When copper replacing iron (Cu$_{\mathrm{Fe}}$) in cubic ScFe$_{4}$Ga (F$\bar{4}$3m, #216) (1 out of 16) is calculated with HSE06 (remark: doubtful: it includes the strain energy of another functional's geometry), the ΔE$_{sub}$ is 0.14 eV. We ran HSE06 on cadmium replacing tellurium (Cd$_{\mathrm{Te}}$) in α-tellurium dioxide (P4$_{1}$2$_{1}$2, #92) (1 out of 16) (remark: doubtful: it includes the strain energy of another functional's geometry) and found that its ΔE$_{sub}$ is 2.99 eV. When selenium replacing boron (Se$_{\mathrm{B}}$) in tetragonal Sc$_{2}$TiRh$_{5}$B$_{2}$ (P4/mbm, #127) (1 out of 8) is calculated with r2SCAN+SOC, the ΔE$_{sub}$ is 1.77 eV. We ran PBEsol on Au substituting for Nb in fergusonite LaNbO4 (C2/c) (1 in 4) (remark: doubtful: the cells may differ in a second way, such as a distortion that only some of them made, so their differences needn't come from the stated change) and found that its ΔE$_{sub}$ is 11.36 eV. We ran PBEsol on zinc replacing magnesium (Zn$_{\mathrm{Mg}}$) in cubic Mg$_{2}$Sc$_{6}$CO (Fm$\bar{3}$m, #225) (1 out of 6) and found that its ΔE$_{sub}$ is -0.67 eV. When palladium replacing tin (Pd$_{\mathrm{Sn}}$) in chalcopyrite zinc tin phosphide (1 out of 8) is calculated with r2SCAN (remark: doubtful), the ΔE$_{sub}$ is 1.43 eV. When selenium replacing sulfur (Se$_{\mathrm{S}}$) (site 2 of 3) in triclinic ordered PbS$_{0.5}$Te$_{0.5}$ (P1, #1) (1 out of 6) is calculated with vdW-DF3-opt2 (remark: doubtful: it includes the strain energy of another functional's geometry), the ΔE$_{sub}$ is 0.12 eV. When strontium replacing tungsten (Sr$_{\mathrm{W}}$) in D019 WCo$_{3}$ (P6$_{3}$/mmc, #194) (1 out of 6) is calculated with LDA (remark: doubtful: it includes the strain energy of another functional's geometry), the ΔE$_{sub}$ is 4.36 eV. We ran PBEsol on titanium replacing tantalum (Ti$_{\mathrm{Ta}}$) (site 3 of 3) in rhombohedral Ta$_{3}$WO$_{6}$ (R3, #146) (1 out of 12) and found that its ΔE$_{sub}$ is -1.87 eV. When gallium replacing silicon (Ga$_{\mathrm{Si}}$) in tetragonal ScZr$_{4}$TiSi$_{4}$ (P4/m, #83) (1 out of 16) is calculated with HSE06, the ΔE$_{sub}$ is 0.80 eV. We ran PBEsol on lithium replacing platinum (Li$_{\mathrm{Pt}}$) in orthorhombic platinum silicide (1 out of 16) and found that its ΔE$_{sub}$ is 1.02 eV. We ran vdW-DF-C09 on germanium replacing silicon (Ge$_{\mathrm{Si}}$) in tetragonal WSi (P4/nmm, #129) (1 out of 16) (remark: doubtful: it includes the strain energy of another functional's geometry) and found that its ΔE$_{sub}$ is 0.84 eV. When rhodium replacing cobalt (Rh$_{\mathrm{Co}}$) (next to 12 Co) in cubic Co$_{7}$Al (Fm$\bar{3}$m, #225) (1 out of 28) is calculated with N12 (remark: doubtful: it includes the strain energy of another functional's geometry), the ΔE$_{sub}$ is -0.08 eV. When calcium replacing magnesium (Ca$_{\mathrm{Mg}}$) in NaCl-type magnesium selenide (1 out of 27) is calculated with PET-OMat-S (machine-learned potential), the ΔE$_{sub}$ is -1.35 eV. We ran r2SCAN on platinum replacing gold (Pt$_{\mathrm{Au}}$) (site 3 of 4) in tetragonal PdAu$_{9}$Ag$_{2}$ (P4/mmm, #123) (1 out of 36) and found that its ΔE$_{sub}$ is 0.12 eV. We ran HSE06 on indium replacing titanium (In$_{\mathrm{Ti}}$) in tetragonal TiPd$_{2}$ (I4/mmm, #139) (1 out of 9) and found that its ΔE$_{sub}$ is 0.61 eV. When indium replacing silicon (In$_{\mathrm{Si}}$) in wurtzite-derived beryllium silicon nitride (1 out of 8) is calculated with PET-OMat-S (machine-learned potential), the ΔE$_{sub}$ is 5.74 eV. We ran PET-OMAD-S (machine-learned potential) on hafnium replacing zirconium (Hf$_{\mathrm{Zr}}$) in cubic Zr$_{4}$Ru$_{7}$Si$_{6}$ (Im$\bar{3}$m, #229) (1 out of 8) and found that its ΔE$_{sub}$ is 0.04 eV. We ran PBEsol on sodium replacing strontium (Na$_{\mathrm{Sr}}$) in orthorhombic SrSc$_{2}$TiO$_{6}$ (Pmn2$_{1}$, #31) (1 out of 4) and found that its ΔE$_{sub}$ is 4.23 eV. When cadmium replacing silver (Cd$_{\mathrm{Ag}}$) in monoclinic AgIBr$_{2}$ (C2/m, #12) (1 out of 8) is calculated with MACE-MPA-0+D3(BJ) (machine-learned potential), the ΔE$_{sub}$ is -1.15 eV. We ran SevenNet-l3i5 (machine-learned potential) on Nb substituting for Ta in Ta2MoMn (P4/mmm) (1 in 16) and found that its ΔE$_{sub}$ is 0.14 eV. We ran AM05 on Ti substituting for Ca (17-fold site) in CaSi3 (I4/mmm) (1 in 16) (remark: doubtful: it includes the strain energy of another functional's geometry) and found that its ΔE$_{sub}$ is 1.02 eV. When iridium replacing germanium (Ir$_{\mathrm{Ge}}$) in stannite copper zinc germanium selenide (I$\bar{4}$2m, #121) (1 out of 4) is calculated with TM (remark: doubtful: it includes the strain energy of another functional's geometry), the ΔE$_{sub}$ is 2.08 eV. We ran PBEsol on iron replacing magnesium (Fe$_{\mathrm{Mg}}$) in tetragonal BaMgBiF (P4/nmm, #129) (1 out of 8) and found that its ΔE$_{sub}$ is 2.30 eV.